DFT results

crystal & symmetry & system & theory & remark & formation energy [eV per atom] & experimental value \\
\hline
brownmillerite-type Al₂Ca₂O₅ & - & - & DFT (r2SCAN) & - & -3.3 & Al2Ca2O5 (amorphous): formation enthalpy = -695 kcal/mol (298 K, glass) \\
Ru₂LaGe₂ & I4/mmm & - & DFT (r2SCAN) & - & -0.7 & - \\
Cu3VAsO8 & P-1 & random alloy & DFT (r2SCAN) & - & -1.4 & - \\
Al₁₀MgO₁₆ & R3m & - & DFT (r2SCAN) & - & -3.3 & - \\
GdV2O4 & C2 & - & r²SCAN+U & - & -2.9 & - \\
CuLaCa & I4mm & - & r²SCAN+rVV10 & - & 0.0 & - \\
PaTl₂NaBr₈ & P2/m & - & r²SCAN+rVV10 & - & -1.3 & - \\
CdₓPb₁₋ₓSe (x = 0.639) & P6₃mc & substitutionally disordered alloy & r²SCAN+rVV10 & The cell didn't keep the structure that is given, since its atoms moved up to 1.8 Å from their sites, so its values are those of a distorted form & -0.6 & - \\